DFT results

formula; space group; theory; RPBE E_ads(CO2, molecular) [eV]
ZrCuZn5(011) surface; Pnma; RPBE; -0.64
BaPdSn3(112) surface; I4mm; RPBE; -0.13
CeZnGe(10-14) surface; P63/mmc; RPBE; -1.65
BaYCuS3(130) surface; Cmcm; RPBE; -0.17